DFT results

barium iron bismuth oxide (Ba3FeBi2O9) [P-3m1], neutral vacancy on the O sublattice (V_O) (next to 1 Fe), 30 atoms per supercell; r2SCAN; average outward displacement of the defect's nearest neighbors -0.010 Å; max. displacement of host atoms 0.512 Å
lanthanum zirconium oxide (La3ZrO) [Pm-3m], neutral vacancy on the O sublattice (V_O), 40 atoms per supercell; r2SCAN; average outward displacement of the defect's nearest neighbors 0.036 Å; max. displacement of host atoms 0.036 Å
Fe11Co2Pt2Ni intermetallic [Pmm2], neutral vacancy on the Fe sublattice (V_Fe) (next to 8 Fe), 32 atoms per supercell; r2SCAN; average outward displacement of the defect's nearest neighbors -0.071 Å; max. displacement of host atoms 0.077 Å
NbTiCAs [P-3m1], neutral C-on-As antisite (C_As), 32 atoms per supercell; r2SCAN; average outward displacement of the defect's nearest neighbors -0.161 Å; max. displacement of host atoms 0.166 Å
scandium platinum aluminum germanide (Sc2Pt4AlGe) [Amm2], neutral Al-on-Pt antisite (Al_Pt) (next to 1 Al, 2 Ge, 4 Pt and 4 Sc), 24 atoms per supercell; r2SCAN; average outward displacement of the defect's nearest neighbors -0.024 Å; max. displacement of host atoms 0.375 Å
potassium sodium yttrium iodide (KNa2YI6) [R3], neutral vacancy on the Na sublattice (V_Na) (site 1 of 2), 30 atoms per supercell; r2SCAN; average outward displacement of the defect's nearest neighbors 0.032 Å; max. displacement of host atoms 2.366 Å
TiRh2Sn intermetallic [I4/mmm], neutral vacancy on the Sn sublattice (V_Sn), 32 atoms per supercell; r2SCAN; average outward displacement of the defect's nearest neighbors -0.096 Å; max. displacement of host atoms 0.217 Å
Sr6N2BiSb [Fm-3m], neutral Sr vacancy, 30-atom cell; r2SCAN; average outward displacement of the defect's nearest neighbors 0.267 Å; max. displacement of host atoms 0.267 Å